Calculated properties

diamond (carbon), substitutional gold (Au_C), net magnetization 3 μB (q = 0), 2 μB (q = -1) | HSE (remark: such energies were too low in their lab check) | vertical luminescence energy for conduction-band electron capture, initial defect charge 0 1.68 eV | E_abs for electron photoemission to the conduction band from q = -1 (vertical) 2.04 eV | vertical optical emission energy, defect to valence band, charge -1 before capture 3.25 eV | vertical optical transition energy for hole ionization at q = 0 3.61 eV
Al(Me-amd)I2 on Al3Sc(111) terminated by both Al and Sc, Me-amd: N,N'-dimethylacetamidinate | detailed balance with unit sticking on optB88-vdW//rev-vdW-DF2 (remark: the same calculation in rev-vdW-DF2 missed its lab check on binding energies; an adsorbate has partly split; some starts fell apart, so it may be short-lived) | log10 k_des(200 °C) in s⁻¹ -2.8 | log10 k_des(300 °C) in s⁻¹ 0.9
monoclinic ZrO2 (P21/c), Nb on Zr's site next to interstitial F, charge +1, spin 1/2, about C1 symmetry, nucleus: Zr with 7 O at 2.07 to 2.26 Å, 2.2 Å from the atom with the most spin | HSE (remark: a lower, rearranged state exists) | ⁹¹Zr nuclear quadrupole coupling constant (NQCC) -34.8 MHz | η 0.33 | site spin magnetisation (Voronoi-cell integration) -0.016 electrons | spin-up minus spin-down s occupation in the atom's PAW sphere -0.003 electrons | PAW-sphere p spin population of the atom -0.001 electrons | N_d↑ − N_d↓ in the atom's PAW sphere -0.012 electrons
O vacancy near the amorphous HfO2/amorphous Al2O3 interface, z = 5.0 Å into amorphous Al2O3, with z = 0 at interface 1 | TASK (remark: one site in one model; a metastable level in HSE06; includes a wider rearrangement of the stack; an unsure charge correction; the same calculation in HSE06 missed its lab check) | (+1/0) charge transition level above the a-HfO2 VBM 2.56 eV